Computed values

We ran EAM (force field) on CoPtNi [P3m1] and found that its bulk elastic modulus is 187 GPa.